Crystal	Space group	System	Theory	Remark	Result
Ir3PtNi4Si8	Pm	neutral Ir vacancy (next to 4 Ir and 6 Si), 32-atom cell, from the pure elements	PBEsol	-	formation energy 1.82 eV
TaTlSe3 (010) surface	Pnma	3.6-Å-thick slab	HSE06	-	calculated band gap Eg 1.74 eV
In2Ir3Zr2	R-3m	-	vdW-DF3-opt1	-	average DOS within approximately ±0.4 eV of the Fermi level 0.375 states/eV per atom
In3Al2P4As	Imm2	(100) surface, 8.1 Å film	r2SCAN	-	ionisation energy 5.54 eV
Au3La	P6_3/mmc	-	HSEsol	-	average DOS within approximately ±0.4 eV of the Fermi level 0.337 states/eV per atom; modulus of rigidity (Hill average) 22.14 GPa; Hill Young's modulus EH 61.64 GPa; elastic stiffness c11 101.9 GPa; elastic stiffness c12 80.20 GPa; elastic stiffness c13 87.76 GPa
Ba3AsClBr2	P4/mmm	-	LDA	-	calculated band gap Eg 0.78 eV
Pt	-	(10-10) film, about 10 Å thick, with Ir for the outermost Pt	r2SCAN	-	workfunction 5.66 eV
InAu2Sb	P4/mmm	(110) surface, 8.4 Å film	PBEsol	doubtful	workfunction 4.31 eV
ZrCa2O4 (010) surface	Pbam	19.6-Å-thick slab	HSE06	-	calculated band gap Eg 4.64 eV
AgScSe2	P-3m1	-	r2SCAN	-	mean atomic volume 21.8 Å^3/atom
Mn3K2S4	P2/c	-	TM	not the ground state	maximum site-projected spin moment 4.323 μ_B
Pd2PtTe6	P-3m1	neutral interstitial carbon (C_{i}), pure-element reservoirs, 36-atom supercell	rev-vdW-DF2	doubtful: it includes the strain energy of another functional's geometry	formation energy 4.30 eV